DFT results

- hydroxylated wurtzite ZnO(10-10), with 3.0 terminal OH, 3.0 bridging OH and 3.0 H2O per nm², F atom (in F5W; bonded to W) of the adsorbed product of the step O-H* + WF6 → O-WF5* + HF, coverage 0.75 per nm²: r2SCAN on r2SCAN+rVV10 geometries (remark: the product may have lower forms; less sure, as electrons probably drifted into a level that the hole pulls down) net Bader charge of the core-ionized fluorine atom, core-hole charge included 0.05 e, change in adsorbate Bader electron population from the ground state to the core-hole state (overestimates electron transfer) 0.29